Computed values

When a neutral In vacancy in rock-salt InAs (Fm-3m) (32-atom cell) is calculated with HSE06, the average DOS within approximately ±0.4 eV of the Fermi level is 0.487 states/eV per atom. We ran r²SCAN+D3(BJ)-ATM on TaTi2Sn2Se10 (C2/m) and found that its average DOS within approximately ±0.4 eV of the Fermi level is 0.293 states/eV per atom. We ran HSE06 on C4 Nb2 Si1 Ti1 (P3m1) and found that its average DOS within approximately ±0.4 eV of the Fermi level is 0.308 states/eV per atom. When Al3 Co2 Ir1 (P4/mmm) is calculated with optB88-vdW, the average DOS within approximately ±0.4 eV of the Fermi level is 0.375 states/eV per atom, the degree of spin polarisation around EF is 10.53 % and the highest spin moment of any atom is 0.157 μ_B. When a neutral yttrium monovacancy in B1 Y1 (R-3m) (28-atom host supercell) is calculated with r²SCAN, the average DOS within approximately ±0.4 eV of the Fermi level is 0.661 states/eV per atom. We ran HISS on a neutral arsenic self-interstitial in As1 Mg1 Ru1 (Pnma) (24-atom host supercell) and found that its average DOS within approximately ±0.4 eV of the Fermi level is 0.220 states/eV per atom. When Hf substituting for Sb in Cu3SbSe4 (I-42m) (1 in 4) is calculated with r²SCAN+SOC, the average DOS within approximately ±0.4 eV of the Fermi level is 0.397 states/eV per atom. We ran r²SCAN on palladium-site zinc (next to 3 Au, 5 Mg and 4 Pd) in Au4 Mg4 Pd5 (P-1) (sublattice concentration 1/10) and found that its average DOS within approximately ±0.4 eV of the Fermi level is 0.311 states/eV per atom. We ran HSE06 on cubic CaMn7O12 (remark: not the ground state) and found that its average DOS within approximately ±0.4 eV of the Fermi level is 0.099 states/eV per atom, its degree of spin polarisation around EF is 100 % and its highest spin moment of any atom is 3.606 μ_B. We ran PBEsol on Bi2Pd (Pa-3) and found that its average DOS within approximately ±0.4 eV of the Fermi level is 0.461 states/eV per atom. When rhodium-site platinum (site 2 of 2) in Co7 Rh2 Ru3 (P3m1) (doped with 25% platinum) is calculated with PBEsol, the average DOS within approximately ±0.4 eV of the Fermi level is 1.141 states/eV per atom, the degree of spin polarisation around EF is -12.18 % and the highest spin moment of any atom is 1.792 μ_B. When Co7 Fe1 Sn1 Ta3 (R3m) is calculated with r²SCAN, the average DOS within approximately ±0.4 eV of the Fermi level is 1.062 states/eV per atom, the degree of spin polarisation around EF is -19.98 % and the highest spin moment of any atom is 2.268 μ_B. When C3 Ge1 Si4 (Pm) is calculated with PBEsol, the average DOS within approximately ±0.4 eV of the Fermi level is 0.137 states/eV per atom. We ran r²SCAN on Nb3WPt2Al6 (R3m) and found that its average DOS within approximately ±0.4 eV of the Fermi level is 0.366 states/eV per atom, its shear modulus (VRH average) is 123.0 GPa, its E_VRH is 303.1 GPa, its energy relative to the composition-weighted average of W2PtAl3 and Nb2PtAl3 in their R-3m forms is -17.92 meV/atom, its Voigt-Reuss-Hill Poisson ratio ν_VRH is 0.232 and its longitudinal acoustic velocity (polycrystalline average) is 6.213 km/s. When P substituting for Se (site 1 of 3) in Nb2Mo2S5Se3 (P1) (1 in 6) is calculated with rVV10, the average DOS within approximately ±0.4 eV of the Fermi level is 0.601 states/eV per atom. We ran rMS-RPBEl on In substituting for Sn (site 1 of 3) in Si4GeSn3 (P3m1) (16.7% In) and found that its average DOS within approximately ±0.4 eV of the Fermi level is 0.149 states/eV per atom. We ran PBEsol on Mn15 N16 Ru1 (Im-3m) (remark: not the ground state) and found that its average DOS within approximately ±0.4 eV of the Fermi level is 0.645 states/eV per atom, its degree of spin polarisation around EF is -17.35 % and its highest spin moment of any atom is 2.490 μ_B. When hafnium-site niobium in Cu1 Hf1 In1 Ni1 (P-3m1) (sublattice concentration 1/8) is calculated with HSE06, the average DOS within approximately ±0.4 eV of the Fermi level is 0.384 states/eV per atom. We ran r²SCAN+SOC on Y8GeAs3Te4 (R-3m) and found that its average DOS within approximately ±0.4 eV of the Fermi level is 0.326 states/eV per atom. When zinc-site magnesium in Ba2 Co1 N1 Zn1 (P4/mmm) (sublattice concentration 1/6) is calculated with HSE06, the average DOS within approximately ±0.4 eV of the Fermi level is 0.498 states/eV per atom. When a neutral selenium monovacancy (next to 2 Ti and 1 W) in Mo1 Se8 Ti1 W2 (Pmm2) (24-atom host supercell) is calculated with HSE06 (remark: doubtful: the average over energy may be far from the value at the Fermi level itself, and can even change the other way), the average DOS within approximately ±0.4 eV of the Fermi level is 0.092 states/eV per atom. We ran LDA on a neutral Te interstitial in Ti2Pt2Se5Te3 (P3m1) (36-atom cell) and found that its average DOS within approximately ±0.4 eV of the Fermi level is 0.528 states/eV per atom, its cell spin magnetic moment is 0.001 μ_B and its highest spin moment of any atom is 0.001 μ_B. When Hf1 Si1 W1 (Pnma) is calculated with mBEEF, the average DOS within approximately ±0.4 eV of the Fermi level is 0.391 states/eV per atom. We ran rMS-RPBEl on C4 Nb1 Ta2 Ti1 (P4/mmm) and found that its average DOS within approximately ±0.4 eV of the Fermi level is 0.312 states/eV per atom. We ran r²SCAN on tungsten-site silver in tungsten digermanide (I4/mmm) (sublattice concentration 1/9) and found that its average DOS within approximately ±0.4 eV of the Fermi level is 0.215 states/eV per atom. We ran r²SCAN+rVV10 on nickel-site zinc in Cu2 Ni1 Pt1 (I4/mmm) (sublattice concentration 1/8) and found that its average DOS within approximately ±0.4 eV of the Fermi level is 1.085 states/eV per atom. We ran LDA on Al2 Au1 Zr1 (P4/mmm) and found that its average DOS within approximately ±0.4 eV of the Fermi level is 0.402 states/eV per atom. When Pd1 Ta2 Te6 (C2/m) is calculated with optB86b-vdW, the average DOS within approximately ±0.4 eV of the Fermi level is 0.320 states/eV per atom. When S substituting for P in CaNi4AsP2 (P4/mmm) (1 in 8) is calculated with HSE06, the average DOS within approximately ±0.4 eV of the Fermi level is 0.356 states/eV per atom. We ran r²SCAN on a neutral silicon monovacancy in Si4 Ta1 Zr5 (P4/m) (30-atom host supercell) and found that its average DOS within approximately ±0.4 eV of the Fermi level is 0.666 states/eV per atom. When O3 Ti1 V1 (R32) is calculated with r²SCAN (remark: not the ground state), the average DOS within approximately ±0.4 eV of the Fermi level is 0.259 states/eV per atom, the degree of spin polarisation around EF is -29.29 % and the highest spin moment of any atom is 1.802 μ_B. We ran PBEsol on Ag1 Cu19 (P-1) and found that its average DOS within approximately ±0.4 eV of the Fermi level is 0.296 states/eV per atom.